Computed values

HSE gives Li₂MgCl₄ (space group I-42m) a calculated minimum direct band gap of 7.01 eV.
HSE predicts that CaCuAlP₂ (space group P3m1) has a calculated minimum direct band gap of 1.19 eV.
HSE gives Fe₂Cr₃O₈ (space group C2/m) a calculated minimum direct band gap of 1.94 eV and a calculated density of 4.60 g/cm^3.
HSE06+D3 predicts that Sr₂Cd₃I₁₀ (space group C2/m) has a calculated minimum direct band gap of 2.83 eV, a calculated density of 5.54 g/cm^3 and a decomposition energy (negative if stable) of 25 meV per atom.